DFT results

At the PBEsol + Landauer transport level, the asymmetric 43.2° grain boundary (5 -8 4)/(-10 -2 1) (Σ35) in fcc Al (remark: the same calculation in r2SCAN missed its lab check; a lower structure may exist) shows a specific resistance (resistance × area) of 0.324 fΩ m², a mean reflection coefficient for electrons arriving from the (5 8̄ 4) grain of 32.1 %, a mean reflection coefficient for electrons arriving from the (1̄0 2̄ 1) grain of 33.7 % and a Landauer conductance per unit area of 1.014 ×10¹⁵ S/m². According to r²SCAN + Landauer transport, the Ti-terminated C49 TiSi2(010) / 3.2 O atoms per nm² / Si2-terminated C49 TiSi2(010) junction (bottom-up layer sequence, 0° between close-packed rows) (remark: this method missed its lab check on sharp joins of pure metals; an idealized interface; may not be converged) has a specific resistance (resistance × area) of 11.6 fΩ m², an average probability of electron reflection of 71.4 % and a Landauer conductance per unit area of 0.06133 ×10¹⁵ S/m². According to PBEsol+SOC + Landauer transport, the symmetric tilt grain boundary (107)[010] of C11b-type WSi₂ (remark: the same calculation in r2SCAN missed its lab check on pure metals' clean boundaries; sensitive to the cell, as the crystal has few channels; may not be converged) has a specific resistance (resistance × area) of 9.26 fΩ m², an average probability of electron reflection of 59.8 % and a Landauer conductance per unit area of 0.06463 ×10¹⁵ S/m². At the LAK + Landauer transport level, the Σ73 (11 -3 4)[11-2] symmetric tilt grain boundary in bcc W (remark: the same calculation in r2SCAN missed its lab check) shows a specific resistance (resistance × area) of 1.73 fΩ m², an average probability of electron reflection of 56.5 % and a Landauer conductance per unit area of 0.3276 ×10¹⁵ S/m². At the r²SCAN + Landauer transport level, the asymmetric 54.0° grain boundary (-2 -11 8)/(-4 -1 2) (Σ63) in CsCl-type NiAl (remark: this method missed its lab check on pure metals' clean boundaries; may depend on the cell's size; may not be converged) shows a specific resistance (resistance × area) of 0.653 fΩ m², a mean reflection coefficient for electrons arriving from the (2̄ 1̄1 8) grain of 40.4 %, a mean reflection coefficient for electrons arriving from the (4̄ 1̄ 2) grain of 39.8 % and a Landauer conductance per unit area of 0.6142 ×10¹⁵ S/m². At the PBEsol + Landauer transport level, the Σ25 (534)[11-2] symmetric tilt grain boundary in CsCl-type IrAl (remark: the same calculation in r2SCAN missed its lab check on pure metals' clean boundaries; may not be converged) shows a specific resistance (resistance × area) of 7.44 fΩ m², an average probability of electron reflection of 70.8 % and a Landauer conductance per unit area of 0.09516 ×10¹⁵ S/m². According to r²SCAN + Landauer transport, the hcp Ru(0001) / 7 B atoms per nm² / hcp Ru(0001) junction (listed from the bottom up, close-packed rows parallel) (remark: this method missed its lab check on sharp joins of pure metals; an idealized interface) has a specific resistance (resistance × area) of 0.511 fΩ m², an average probability of electron reflection of 46.4 % and a Landauer conductance per unit area of 0.9093 ×10¹⁵ S/m². According to PBEsol+SOC + Landauer transport, the (112̄1)[11̄00] STGB in hcp Os (remark: the same calculation in r2SCAN missed its lab check) has a specific resistance (resistance × area) of 0.586 fΩ m², an average probability of electron reflection of 41.5 % and a Landauer conductance per unit area of 0.7072 ×10¹⁵ S/m². According to PBEsol + Landauer transport, the Σ7 (321)[-111] symmetric tilt grain boundary in bcc Mo (remark: the same calculation in r2SCAN missed its lab check) has a specific resistance (resistance × area) of 0.732 fΩ m², an average probability of electron reflection of 47.5 % and a Landauer conductance per unit area of 0.6478 ×10¹⁵ S/m². According to r²SCAN + Landauer transport, the Mo-terminated A15 Mo3Si(001) / 2.8 O atoms per nm² / Mo2Si-terminated A15 Mo3Si(001) junction (bottom-up layer sequence, 0° between close-packed rows) (remark: this method missed its lab check on sharp joins of pure metals; an idealized interface) has a specific resistance (resistance × area) of 0.651 fΩ m², an average probability of electron reflection of 34.4 % and a Landauer conductance per unit area of 0.5282 ×10¹⁵ S/m². According to r²SCAN + Landauer transport, the Σ11(113) [11̄0]-axis symmetric tilt boundary in face-centered cubic iridium (remark: this method missed its lab check) has a specific resistance (resistance × area) of 0.286 fΩ m², an average probability of electron reflection of 36.8 % and a Landauer conductance per unit area of 1.287 ×10¹⁵ S/m². According to r²SCAN + Landauer transport, the interface between two L1_2-Al₃Sc(111) slabs with 27.7 interfacial O atoms per nm² (stacking from bottom to top, close-packed rows parallel, leads aligned) (remark: this method missed its lab check on sharp joins of pure metals; an idealized interface; tunneling, so only an order of magnitude; a lower structure may exist) has a specific resistance (resistance × area) of 280 fΩ m², an average probability of electron reflection of 99.4 % and a Landauer conductance per unit area of 0.003543 ×10¹⁵ S/m². At the r²SCAN + Landauer transport level, the NiSi(010)/N/NiSi(010) sandwich (MnP-type NiSi, 7 N atoms per nm²) (bottom-up layer sequence, 0° between close-packed rows) (remark: this method missed its lab check on sharp joins of pure metals; an idealized interface) shows a specific resistance (resistance × area) of 2.37 fΩ m², an average probability of electron reflection of 56.9 % and a Landauer conductance per unit area of 0.2401 ×10¹⁵ S/m². At the r²SCAN + Landauer transport level, the fcc Rh(111) junction with an F areal density of 7.1 × 10¹⁸ m⁻² between the two Rh leads (stacking from bottom to top, close-packed rows parallel, leads aligned) (remark: this method missed its lab check on sharp joins of pure metals; an idealized interface) shows a specific resistance (resistance × area) of 0.409 fΩ m², an average probability of electron reflection of 47.0 % and a Landauer conductance per unit area of 1.150 ×10¹⁵ S/m². According to r²SCAN + Landauer transport, the Σ9 (114)[1-10] symmetric tilt grain boundary in fluorite NiSi2 (remark: this method missed its lab check on pure metals' clean boundaries; a lower structure may exist) has a specific resistance (resistance × area) of 4.45 fΩ m², an average probability of electron reflection of 70.3 % and a Landauer conductance per unit area of 0.1578 ×10¹⁵ S/m². According to PBEsol + Landauer transport, an N-terminated rock-salt TiN(111) barrier layer of 3 atomic planes between fcc Ir(111) leads (stack listed bottom to top, 16:13:16 surface unit cells, maximum strain 0.5%, twist between close-packed rows of successive crystals 14° then 14°, leads aligned) (remark: the same calculation in r2SCAN missed its lab check on sharp joins of pure metals; an idealized interface) has a specific resistance (resistance × area) of 2.28 fΩ m², an average probability of electron reflection of 81.2 % and a Landauer conductance per unit area of 0.3567 ×10¹⁵ S/m². According to PBEsol + Landauer transport, an asymmetric tilt grain boundary in fcc Cu with tilt axis [111], θ = 49.1° and GB planes (0 1 1̄)/(4̄ 5 1̄) (remark: the same calculation in r2SCAN missed its lab check; a form of nearly equal energy has another resistance) has a specific resistance (resistance × area) of 0.197 fΩ m², a mean reflection coefficient for electrons arriving from the (0 1 1̄) grain of 19.0 %, a mean reflection coefficient for electrons arriving from the (4̄ 5 1̄) grain of 18.4 % and a Landauer conductance per unit area of 0.9505 ×10¹⁵ S/m². According to r²SCAN + Landauer transport, the (211) twin interface in C11b MoSi₂ (remark: this method missed its lab check on pure metals' clean boundaries; sensitive to the cell, as the crystal has few channels) has a specific resistance (resistance × area) of 8.96 fΩ m², an average probability of electron reflection of 51.3 % and a Landauer conductance per unit area of 0.05728 ×10¹⁵ S/m². At the LAK + Landauer transport level, the N-decorated interface (8.2 N/nm²) between two Si-terminated fluorite CoSi₂(111) crystals (layers from bottom to top, close-packed rows in parallel, the two leads related by a twin) (remark: the same calculation in r2SCAN missed its lab check on sharp joins of pure metals; an idealized interface; may not be converged; a lower structure may exist) shows a specific resistance (resistance × area) of 7.56 fΩ m², an average probability of electron reflection of 86.1 % and a Landauer conductance per unit area of 0.1139 ×10¹⁵ S/m². At the r²SCAN + Landauer transport level, the CsCl-type RuAl(110) / 4 atomic planes of rock-salt TiN(001) / CsCl-type RuAl(110) junction (listed from the bottom up, matched at 7:10:7 surface cells, strained by up to 0.9%, each crystal's close-packed rows turned from the last one's by 9° then 9°) (remark: this method missed its lab check on sharp joins of pure metals; an idealized interface; it has moments that may be an artifact; a lower structure may exist) shows a specific resistance (resistance × area) of 4.63 fΩ m², an average probability of electron reflection of 86.3 % and a Landauer conductance per unit area of 0.1866 ×10¹⁵ S/m². According to LAK + Landauer transport, aluminum in place of rhodium at an asymmetric 52.2° Σ75 (3 4̄ 0)/(2 1̄1 10) grain boundary in RhAl with the CsCl structure (minimum-energy configuration among those tested, 1.5 antisite atoms/nm²) (remark: the same calculation in r2SCAN missed its lab check on pure metals' clean boundaries; a lower structure may exist) has a specific resistance (resistance × area) of 4.34 fΩ m², a mean reflection coefficient for electrons arriving from the (3 4̄ 0) grain of 63.9 %, a mean reflection coefficient for electrons arriving from the (2 1̄1 10) grain of 63.6 % and a Landauer conductance per unit area of 0.1469 ×10¹⁵ S/m². According to PBEsol+SOC + Landauer transport, the Σ3 (552)//(112) asymmetric tilt boundary about [11̄0] in body-centered cubic tantalum (remark: the same calculation in r2SCAN missed its lab check; may depend on the cell's size) has a specific resistance (resistance × area) of 1.09 fΩ m², a mean reflection coefficient for electrons arriving from the (552) grain of 65.5 %, a mean reflection coefficient for electrons arriving from the (112) grain of 65.9 % and a Landauer conductance per unit area of 0.6027 ×10¹⁵ S/m². According to r²SCAN + Landauer transport, a contact between two (010) faces of CuAl in the C2/m structure separated by 7.4 fluorine atoms per square nanometre (bottom-up layer sequence, 0° between close-packed rows) (remark: this method missed its lab check on sharp joins of pure metals; an idealized interface; a lower structure may exist) has a specific resistance (resistance × area) of 1.16 fΩ m², an average probability of electron reflection of 42.2 % and a Landauer conductance per unit area of 0.3639 ×10¹⁵ S/m². According to LAK + Landauer transport, the L12 Al3Sc(111) / 4 atomic planes of hcp Ru(0001) / L12 Al3Sc(111) junction (stack listed bottom to top, 3:13:3 surface unit cells, maximum strain 1.8%, twist between close-packed rows of successive crystals 16° then 16°, leads aligned) (remark: the same calculation in r2SCAN missed its lab check on sharp joins of pure metals; an idealized interface) has a specific resistance (resistance × area) of 2.00 fΩ m², an average probability of electron reflection of 52.2 % and a Landauer conductance per unit area of 0.2610 ×10¹⁵ S/m².